Computed values

At the TM level, AlAgTe2 (Pna21) shows an electron effective mass of 0.14 m_e.